low-density amorphous InGaZnO4 (4.75 g/cm³), O atom (bonded to 3 In and 1 Zn; 3.91 Å from the defect) at an O vacancy (charge +2; the missing O was bonded to 1 In, 1 Ga and 2 Zn; nearest metals Zn at 1.9 Å, Ga at 2.2 Å, In at 2.6 Å, Zn at 2.7 Å and Zn at 3.0 Å); LAK on r²SCAN geometries (remark: such values missed their lab check; a learned potential made the glass; includes a lasting rearrangement of the glass); C_Q (e²qQ/h) of ¹⁷O 2.44 MHz